According to r2SCAN+rVV10, wurtzite GaN with Li on 4.17% of the cation sites and Nb on 4.17% of the cation sites (stress-free, one quasi-random Ga44Li2Nb2N48 cell) (remark: not checked against measurements) has a c-axis longitudinal speed of sound under open-circuit conditions of 7.83 km s⁻¹.

At the PBEsol level, wurtzite Al0.67Sc0.33N with La on 8.33% of the cation sites ((0001) film at -3% biaxial strain, one quasi-random Al28Sc16La4N48 cell) (remark: not checked against measurements) shows a c-axis longitudinal speed of sound under open-circuit conditions of 8.21 km s⁻¹.

According to r2SCAN+rVV10, wurtzite GaN co-doped with Be (12.5% of cation sites) and Si (12.5% of cation sites) (0 GPa, Ga36Be6Si6N48 quasirandom supercell, single configuration) (remark: not checked against measurements) has a c-axis longitudinal speed of sound under open-circuit conditions of 8.49 km s⁻¹.

According to r2SCAN, Sc-doped wurtzite GaN with Sc on 16.7% of cation sites (film orientation (0001), +3% biaxial strain, Ga40Sc8N48 simulation cell, one quasi-random structure) (remark: not checked against measurements) has a c-axis longitudinal speed of sound under open-circuit conditions of 7.18 km s⁻¹.

According to r2SCAN+rVV10, wurtzite Zn0.67Mg0.33O with Se on 8.33% of the anion sites (stress-free, one quasi-random Zn32Mg16O44Se4 cell) (remark: not checked against measurements) has a c-axis longitudinal speed of sound under open-circuit conditions of 6.61 km s⁻¹.

According to r2SCAN+rVV10, In-doped wurtzite Al0.75Sc0.25N with In on 16.7% of cation sites (0 GPa, Al28Sc12In8N48 quasirandom supercell, single configuration) has a c-axis longitudinal speed of sound under open-circuit conditions of 8.22 km s⁻¹.

At the HSE06 level, germanium-doped wurtzite GaN (18.8% of the cation sites) with 6.25% compensating cation vacancies (0 GPa, Ga36Ge9N48 quasirandom supercell, single configuration) (remark: not checked against measurements) shows a c-axis longitudinal speed of sound under open-circuit conditions of 7.84 km s⁻¹.

At the HSE06 level, wurtzite GaN with Mg on 4.17% of the cation sites and Sn on 4.17% of the cation sites (stress-free, one quasi-random Ga44Mg2Sn2N48 cell) (remark: not checked against measurements) shows a c-axis longitudinal speed of sound under open-circuit conditions of 8.02 km s⁻¹.

At the r2SCAN+rVV10 level, wurtzite Al0.67Sc0.33N co-doped with Zn (4.17% of cation sites) and Hf (4.17% of cation sites) (0 GPa, Al28Sc16Hf2Zn2N48 quasirandom supercell, single configuration) shows a c-axis longitudinal speed of sound under open-circuit conditions of 8.04 km s⁻¹.

According to r2SCAN+rVV10, Sc-doped wurtzite AlN with Sc on 27.1% of cation sites (film orientation (0001), 0% biaxial strain, Al35Sc13N48 simulation cell, one quasi-random structure) (remark: not checked against measurements) has a c-axis longitudinal speed of sound under open-circuit conditions of 9.26 km s⁻¹.

At the r2SCAN+rVV10 level, wurtzite AlN with Li on 8.33% of the cation sites and Ta on 8.33% of the cation sites (stress-free, one quasi-random Al40Li4Ta4N48 cell) shows a c-axis longitudinal speed of sound under open-circuit conditions of 8.39 km s⁻¹.

At the r2SCAN level, zirconium-doped wurtzite AlN (12.5% of the cation sites) with 4.17% compensating cation vacancies (0 GPa, Al40Zr6N48 quasirandom supercell, single configuration) shows a c-axis longitudinal speed of sound under open-circuit conditions of 9.28 km s⁻¹.

According to r2SCAN, wurtzite GaN co-doped with Zn (16.7% of cation sites) and Hf (16.7% of cation sites) (film orientation (0001), +2% biaxial strain, Ga32Zn8Hf8N48 simulation cell, one quasi-random structure) (remark: not checked against measurements) has a c-axis longitudinal speed of sound under open-circuit conditions of 6.25 km s⁻¹.

According to PBEsol, wurtzite AlN co-doped with Zn (4.17% of cation sites) and Zr (4.17% of cation sites) (0 GPa, Al44Zn2Zr2N48 quasirandom supercell, single configuration) has a c-axis longitudinal speed of sound under open-circuit conditions of 10.04 km s⁻¹.

At the r2SCAN+rVV10 level, wurtzite AlN co-doped with Mg (8.33% of cation sites) and Hf (8.33% of cation sites) (film orientation (0001), -2% biaxial strain, Al40Mg4Hf4N48 simulation cell, one quasi-random structure) (remark: not checked against measurements) shows a c-axis longitudinal speed of sound under open-circuit conditions of 9.58 km s⁻¹.

According to PBEsol, wurtzite AlN co-doped with B (12.5% of cation sites) and Y (12.5% of cation sites) (0 GPa, Al36B6Y6N48 quasirandom supercell, single configuration) has a c-axis longitudinal speed of sound under open-circuit conditions of 8.15 km s⁻¹.

According to PBEsol, wurtzite AlN co-doped with Ca (8.33% of cation sites) and Ti (8.33% of cation sites) (film orientation (0001), +1% biaxial strain, Al40Ca4Ti4N48 simulation cell, one quasi-random structure) (remark: not checked against measurements) has a c-axis longitudinal speed of sound under open-circuit conditions of 9.35 km s⁻¹.

According to r2SCAN, wurtzite AlN co-doped with Ga (12.5% of cation sites) and Y (12.5% of cation sites) (0 GPa, Al36Ga6Y6N48 quasirandom supercell, single configuration) has a c-axis longitudinal speed of sound under open-circuit conditions of 9.16 km s⁻¹.

According to LDA, wurtzite AlN co-doped with Mg (16.7% of cation sites) and Hf (16.7% of cation sites) (film orientation (0001), -1% biaxial strain, Al32Mg8Hf8N48 simulation cell, one quasi-random structure) (remark: not checked against measurements) has a c-axis longitudinal speed of sound under open-circuit conditions of 7.68 km s⁻¹.

According to r2SCAN+rVV10, Sc-doped wurtzite AlN with Sc on 41.7% of cation sites (film orientation (0001), 0% biaxial strain, Al28Sc20N48 simulation cell, one quasi-random structure) (remark: not checked against measurements) has a c-axis longitudinal speed of sound under open-circuit conditions of 8.29 km s⁻¹.

According to r2SCAN, Lu-doped wurtzite Ga0.75Sc0.25N with Lu on 8.33% of cation sites (0 GPa, Ga32Sc12Lu4N48 quasirandom supercell, single configuration) (remark: not checked against measurements) has a c-axis longitudinal speed of sound under open-circuit conditions of 6.66 km s⁻¹.

According to r2SCAN+rVV10, Nd-doped wurtzite AlN with Nd on 4.17% of cation sites (0 GPa, Al46Nd2N48 quasirandom supercell, single configuration) has a c-axis longitudinal speed of sound under open-circuit conditions of 10.42 km s⁻¹.

At the HSE06 level, wurtzite GaN with Mg on 16.7% of the cation sites and Zr on 16.7% of the cation sites (stress-free, one quasi-random Ga32Mg8Zr8N48 cell) (remark: not checked against measurements) shows a c-axis longitudinal speed of sound under open-circuit conditions of 7.08 km s⁻¹.

According to PBEsol, wurtzite AlN with 8.33% In on the cation sublattice, the In atoms filling neighboring basal planes in turn (Al44In4N48 supercell, zero stress) has a c-axis longitudinal speed of sound under open-circuit conditions of 10.02 km s⁻¹.